crystal; case; theory; remark; C_Q(¹⁷O) [MHz]
amorphous InGaZnO4 of low density (5.24 g/cm³); "O atom (bonded to 1 In, 1 Ga and 1 Zn; 3.24 Å from the defect) at interstitial H (charge -1; as a hydroxyl; nearest metals Zn at 2.6 Å, In at 2.7 Å, In at 2.7 Å, Ga at 3.0 Å and Ga at 3.3 Å)"; HSE06 on r2SCAN geometries; "such values missed their lab check; a learned potential made the glass; metals trap two of the electrons, and in HSE06 such forms are almost never as stable as charge +1; includes a lasting rearrangement of the glass"; 5.02